First-principles data

When the reaction O-[C3H9Si]* + HfI4 → O-HfI3* + [C3H9Si]I at a full inhibitor layer of (dimethylamino)trimethylsilane (bound by SiMe3(NMe2) + H* → SiC3H9* + C2H7N; 2.5 per nm²) on amorphous HfO2 with 6.7 OH/nm² (lateral cell area: 1.19 nm²) is calculated with r2SCAN+rVV10 (remark: one patch of a glass that a learned potential made), the Si–I distance of the forming or breaking bond in the activated complex is 3.03 angstrom, the Hf–O distance of the forming or breaking bond in the activated complex is 1.98 angstrom, the Si–O distance of the forming or breaking bond in the activated complex is 2.18 angstrom and the Hf–I distance of the forming or breaking bond in the activated complex is 2.85 angstrom.